Crystal	Space group	Functional	Remark	Mixing enthalpy with respect to R3m MgScGaO4 and R3m MgScAlO4 [meV atom⁻¹]
Mg2Sc2AlGaO8	Pm, #6	rSCAN	doubtful: it includes the strain energy of another functional's geometry	-0.633